## H-free amorphous silicon oxycarbide with 9 at.% C (Si₄₂C₁₀O₆₄ model), reaction Si-O + H2S → Si-SH + H-O of one molecule with one Si-O bond, transition structure for one 1.67 Å bond taken as typical, between an attacked Si with 3 O and 1 C nearest neighbours and a leaving O with 2 Si at 131° to the bond
r2SCAN+rVV10 results
remark: the glass is a bond-switching model; other bonds change too; the highest of 2 saddles
partial charge of the attacked silicon from Bader analysis: 2.99 e
atoms-in-molecules (AIM) net charge of the leaving oxygen: -1.52 e
Bader charge of the sulfur from the molecule: -0.55 e
Bader charge on the transferred H atom: 0.68 e